DFT results

## orthorhombic Mo3Lu2O12 (Pbcn, orthorhombic), F-on-O substitution, 8d: 0.24, 0.32, 0.48
r2SCAN with HSE06 band edges results
remark: further charges may be stable
number of unpaired electrons per defect of charge +1: 0.00
number of unpaired electrons per defect of charge 0: 1

## trigonal La2O2Se (P-3m1, trigonal), antisite Se on the O sublattice
r2SCAN with HSE06 band edges results
number of unpaired electrons per defect of charge +1: 1
number of unpaired electrons per defect of charge 0: 0.00
number of unpaired electrons per defect of charge -1: 1

## monoclinic PdTa2S6 (C2/m, monoclinic), vacant Ta site
r2SCAN+rVV10 with HSE06 band edges results
number of unpaired electrons per defect of charge +1: 0.00
number of unpaired electrons per defect of charge 0: 1
number of unpaired electrons per defect of charge -1: 0.00

## orthorhombic BaSi6N8 (Imm2, orthorhombic), C-on-N substitution, 4d site at (0, 0.32, 0.14)
r2SCAN with HSE06 band edges results
number of unpaired electrons per defect of charge +1: 0.00
number of unpaired electrons per defect of charge 0: 1
number of unpaired electrons per defect of charge -1: 0.00

## rhombohedral TiSc2CaO6 (R3, rhombohedral), vacant Ti site
r2SCAN with HSE06 band edges results
number of unpaired electrons per defect of charge +4: 0.00
number of unpaired electrons per defect of charge +3: 1
number of unpaired electrons per defect of charge +1: 1
number of unpaired electrons per defect of charge 0: 0.00
number of unpaired electrons per defect of charge -3: 1
number of unpaired electrons per defect of charge -4: 0.00

## CuMg2InS4 (I-42m), Eu on In's site
r2SCAN with HSE06 band edges results
number of unpaired electrons per defect of charge 0: 6
number of unpaired electrons per defect of charge -1: 7

## α-AlF3, interstitial Ta
r2SCAN with HSE06 band edges results
number of unpaired electrons per defect of charge -2: 1

## wollastonite (CaSiO3) (P-1, triclinic), vacant Si site, crystallographic site 2i, (x, y, z) = (0.23, 0.55, 0.32)
r2SCAN with HSE06 band edges results
remark: further charges may be stable
number of unpaired electrons per defect of charge +2: 0.00
number of unpaired electrons per defect of charge +1: 1
number of unpaired electrons per defect of charge 0: 2
number of unpaired electrons per defect of charge -1: 1
number of unpaired electrons per defect of charge -2: 0.00
number of unpaired electrons per defect of charge -3: 1

## orthorhombic Si2CN4 (Aea2, orthorhombic), P-on-N substitution, at (0.03, 0.09, 0.06) on the 8b Wyckoff position
r2SCAN with HSE06 band edges results
remark: further charges may be stable
number of unpaired electrons per defect of charge +2: 0.00
number of unpaired electrons per defect of charge +1: 1
number of unpaired electrons per defect of charge 0: 0.00

## orthorhombic WO2Cl2 (Pmc2_1, orthorhombic), vacant Cl site
r2SCAN+rVV10 with HSE06 band edges results
remark: further charges may be stable
number of unpaired electrons per defect of charge +1: 0.00
number of unpaired electrons per defect of charge 0: 1

## Ba3CaSi2 (Ibam), Ca vacancy
r2SCAN with HSE06 band edges results
remark: further charges may be stable
number of unpaired electrons per defect of charge +3: 1
number of unpaired electrons per defect of charge -2: 0.00

## trigonal Mo2SeS3 (P3m1, trigonal), N-on-S substitution, Wyckoff site 1b, x = 1/3, y = 2/3, z = 0.88
r2SCAN+rVV10 with HSE06 band edges results
number of unpaired electrons per defect of charge 0: 1
number of unpaired electrons per defect of charge -1: 0.00

## Al2SiTe (I-42d), Te on Al's site
r2SCAN+rVV10 with HSE06 band edges results
number of unpaired electrons per defect of charge 0: 1
number of unpaired electrons per defect of charge -1: 0.00

## orthorhombic Ti2BaO5 (Pnma, orthorhombic), Ta-on-Ti substitution, 4c site (0.27, 0.25, 0.9)
r2SCAN with HSE06 band edges results
remark: further charges may be stable
number of unpaired electrons per defect of charge +1: 0.00
number of unpaired electrons per defect of charge 0: 1

## chalcopyrite AgInS2 (I-42d), N on S's site
r2SCAN with HSE06 band edges results
number of unpaired electrons per defect of charge 0: 1
number of unpaired electrons per defect of charge -1: 0.00

## tetragonal Ag2SrBaTe2F2 (P4mm, tetragonal), Ni-on-Ag substitution
r2SCAN with HSE06 band edges results
number of unpaired electrons per defect of charge +1: 2
number of unpaired electrons per defect of charge 0: 1
number of unpaired electrons per defect of charge -1: 0.00

## monoclinic C18H18Br2N2 (P2_1/c, monoclinic), vacant N site
r2SCAN+rVV10 with HSE06 band edges results
remark: Its formation energy is below zero at every Fermi level, so either the crystal takes up this defect in bulk, or a competing phase that would limit it isn't listed
number of unpaired electrons per defect of charge +1: 0.00
number of unpaired electrons per defect of charge 0: 1
number of unpaired electrons per defect of charge -1: 0.00

## cubic Sr3BaF8 (Pm-3m, cubic), O-on-F substitution
r2SCAN with HSE06 band edges results
number of unpaired electrons per defect of charge +2: 1
number of unpaired electrons per defect of charge 0: 1
number of unpaired electrons per defect of charge -1: 0.00

## scheelite-type MoCaO4, Ca interstitial
r2SCAN with HSE06 band edges results
remark: further charges may be stable
number of unpaired electrons per defect of charge +2: 0.00
number of unpaired electrons per defect of charge +1: 1
number of unpaired electrons per defect of charge 0: 2

## rhombohedral Mg2SeS (R-3m, rhombohedral), Mg interstitial
r2SCAN with HSE06 band edges results
remark: further charges may be stable
number of unpaired electrons per defect of charge +2: 0.00
number of unpaired electrons per defect of charge +1: 1

## cubic W2ZrO8 (P2_13, cubic), Nb-on-Zr substitution
r2SCAN with HSE06 band edges results
number of unpaired electrons per defect of charge +1: 0.00
number of unpaired electrons per defect of charge 0: 1
number of unpaired electrons per defect of charge -1: 2
number of unpaired electrons per defect of charge -2: 3

## moganite (SiO2), B-on-Si substitution, 8f site, fractional coordinates 0.17, 0.25, 0.15
r2SCAN with HSE06 band edges results
remark: further charges may be stable
number of unpaired electrons per defect of charge 0: 1
number of unpaired electrons per defect of charge -1: 0.00

## monoclinic W2SeS3 (Pm, monoclinic), interstitial H
r2SCAN+rVV10 with HSE06 band edges results
number of unpaired electrons per defect of charge +1: 0.00
number of unpaired electrons per defect of charge 0: 1
number of unpaired electrons per defect of charge -1: 0.00

## tetragonal Al2BeSiN4 (I-42m, tetragonal), Mn-on-Al substitution
r2SCAN with HSE06 band edges results
number of unpaired electrons per defect of charge +2: 2
number of unpaired electrons per defect of charge +1: 3
number of unpaired electrons per defect of charge 0: 4
number of unpaired electrons per defect of charge -1: 5